Computed values

Within HSEsol, a neutral Hf-on-Fe antisite (site 2 of 3) in Hf6Fe5Ni (Immm) (24-atom cell) is found to have a density of states within about 0.4 eV of the Fermi level of 0.610 states/eV per atom. A neutral gallium-site vacancy (V(Ga)) (site 1 of 4) in Ga4AlPSb4 (Imm2) (30-atom cell) was studied in r²SCAN+D3(BJ)-ATM, where its theoretical widest gap near the Fermi level equals 0.396 eV and its theoretical gap between filled and empty levels equals 0.000 eV. A neutral Li interstitial in Ba6Os2N6O (R-3) (30-atom cell) was studied in PBEsol, where its largest shift of a host atom equals 0.437 Å. Within OFR2, niobium substituting for tantalum (Nb(Ta)) (15-fold site) in Ta4Cr3 (Cmmm) (1 in 16) (remark: doubtful: it includes the strain energy of another functional's geometry) is found to have a substitution energy of 0.14 eV.